First-principles data

| crystal | symmetry | functional | lowest zone-centre optic mode frequency (negative when imaginary) [cm⁻¹] | average ε<sub>∞</sub> |
|---|---|---|---|---|
| Mg3ZnO4 | P4/mmm | r²SCAN | 151.1 | 3.400 |